At the vdW-DF2 level, orthorhombic Ru$_{7}$Rh (Amm2) (+1.2% shear strain between [001] and [100]) shows a D(E) averaged from about 0.2 eV below to about 0.2 eV above E$_{F}$ of 0.884 states/eV per atom.

At the DFT-PBE level, an ultrathin sheet of HfVSe$_{2}$Te$_{2}$ (+2% uniaxial strain along a shortest lattice vector) (remark: doubtful) shows an E$_{vac}$ − E$_{F}$ of 5.21 eV.